First-principles data

α-alumina in R-3c, Cr incorporated on the Al sublattice (Cr_Al), total spin moment of 1 μB in the +2 charge state and 2 μB in the +1 charge state | HISS (remark: such barriers missed their lab check, and real ones can be far lower) | classical barrier to hole trapping by the defect in charge state +1, from configuration-coordinate curves 0.21 eV | Marcus-theory energy barrier to hole capture, initial charge +1 0.21 eV